Computed values

compound & space group & method & result \\
\hline
MgSc$_2$Te$_4$ & Fd$\bar{3}$m & r2SCAN + spin-orbit coupling & valence-band split-off energy 0.91 eV; magnitude of the valence-band spin splitting 0.00 meV; valence-band spin-splitting coefficient α 0.00 eV Å; conduction band spin-splitting energy 0.00 meV; spin-splitting coefficient α$_{CB}$ 0.00 eV Å \\
BaBe2As2 & I4/mmm & r2SCAN + spin-orbit coupling & valence-band split-off energy 0.37 eV; magnitude of the valence-band spin splitting 0.00 meV; valence-band spin-splitting coefficient α 0.00 eV Å; conduction band spin-splitting energy 0.00 meV; spin-splitting coefficient α$_{CB}$ 0.00 eV Å \\
Mg$_3$HfZr$_2$N$_6$ & C2/m & r2SCAN + spin-orbit coupling & valence-band split-off energy 0.062 eV; magnitude of the valence-band spin splitting 0.00 meV; valence-band spin-splitting coefficient α 0.00 eV Å; conduction band spin-splitting energy 0.00 meV; spin-splitting coefficient α$_{CB}$ 0.00 eV Å \\
HgCd$_3$Te$_4$ & P$\bar{4}$m2 & r2SCAN + spin-orbit coupling & valence-band split-off energy 0.80 eV; magnitude of the valence-band spin splitting 1 meV; valence-band spin-splitting coefficient α 0.14 eV Å; conduction band spin-splitting energy 0.00 meV \\
Li$_2$SnSe$_3$ & Cc & r2SCAN + spin-orbit coupling & valence-band split-off energy 0.34 eV; magnitude of the valence-band spin splitting 0.00 meV; valence-band spin-splitting coefficient α 0.08 eV Å; conduction band spin-splitting energy 0.00 meV; spin-splitting coefficient α$_{CB}$ 0.09 eV Å \\
Hg$_3$CdS$_4$ & I$\bar{4}$2m & r2SCAN + spin-orbit coupling & valence-band split-off energy 0.072 eV; magnitude of the valence-band spin splitting 0.00 meV; conduction band spin-splitting energy 0.00 meV \\
BeGaAlSe$_4$ & I$\bar{4}$ & r2SCAN + spin-orbit coupling & valence-band split-off energy 0.38 eV; magnitude of the valence-band spin splitting 0.00 meV; conduction band spin-splitting energy 0.00 meV; spin-splitting coefficient α$_{CB}$ 0.06 eV Å \\
Li$_2$In$_2$Te$_3$Se & C2 & r2SCAN + spin-orbit coupling & valence-band split-off energy 0.73 eV; magnitude of the valence-band spin splitting 4 meV; valence-band spin-splitting coefficient α 0.19 eV Å; conduction band spin-splitting energy 6 meV; spin-splitting coefficient α$_{CB}$ 0.30 eV Å \\
Mg$_2$Zn$_3$SeS$_4$ & I$\bar{4}$m2 & r2SCAN + spin-orbit coupling & valence-band split-off energy 0.11 eV; magnitude of the valence-band spin splitting 0.00 meV; conduction band spin-splitting energy 0.00 meV \\
KRhRuCl$_6$ & P312 & r2SCAN + spin-orbit coupling & valence-band split-off energy 0.18 eV; magnitude of the valence-band spin splitting 110 meV; conduction band spin-splitting energy 0.00 meV \\
Li2LaYSe4 & P2/m & r2SCAN + spin-orbit coupling & valence-band split-off energy 0.40 eV; magnitude of the valence-band spin splitting 0.00 meV; valence-band spin-splitting coefficient α 0.00 eV Å; conduction band spin-splitting energy 0.00 meV; spin-splitting coefficient α$_{CB}$ 0.00 eV Å \\
Mg2Cd3Se5 & I-4m2 & r2SCAN + spin-orbit coupling & valence-band split-off energy 0.35 eV; magnitude of the valence-band spin splitting 0.00 meV; conduction band spin-splitting energy 0.00 meV \\
HgGaAlSe$_4$ & I$\bar{4}$ & r2SCAN + spin-orbit coupling & valence-band split-off energy 0.37 eV; magnitude of the valence-band spin splitting 0.00 meV; valence-band spin-splitting coefficient α 0.06 eV Å; conduction band spin-splitting energy 0.00 meV \\
TlAg$_3$TiSe$_4$ & P$\bar{4}$3m & r2SCAN + spin-orbit coupling & valence-band split-off energy 0.050 eV; magnitude of the valence-band spin splitting 0.00 meV; conduction band spin-splitting energy 64 meV; spin-splitting coefficient α$_{CB}$ 0.40 eV Å \\
Li$_2$ZnSnSe$_4$ & Pc & r2SCAN + spin-orbit coupling & valence-band split-off energy 0.38 eV; magnitude of the valence-band spin splitting 0.00 meV; valence-band spin-splitting coefficient α 0.12 eV Å; conduction band spin-splitting energy 0.00 meV \\
Na$_6$SrCl$_8$ & Fm$\bar{3}$m & r2SCAN + spin-orbit coupling & valence-band split-off energy 0.13 eV; magnitude of the valence-band spin splitting 0.00 meV; valence-band spin-splitting coefficient α 0.00 eV Å; conduction band spin-splitting energy 0.00 meV; spin-splitting coefficient α$_{CB}$ 0.00 eV Å \\
TiTcPtAl & F$\bar{4}$3m & r2SCAN + spin-orbit coupling & valence-band split-off energy 0.16 eV; magnitude of the valence-band spin splitting 46 meV; conduction band spin-splitting energy 0.00 meV \\
Be2Si2As3P & C2 & r2SCAN + spin-orbit coupling & valence-band split-off energy 0.23 eV; magnitude of the valence-band spin splitting 1 meV; valence-band spin-splitting coefficient α 0.14 eV Å; conduction band spin-splitting energy 1 meV; spin-splitting coefficient α$_{CB}$ 0.06 eV Å \\
MgZnS$_2$ & Cm & r2SCAN + spin-orbit coupling & valence-band split-off energy 0.065 eV; magnitude of the valence-band spin splitting 0.00 meV; valence-band spin-splitting coefficient α 0.05 eV Å; conduction band spin-splitting energy 0.00 meV \\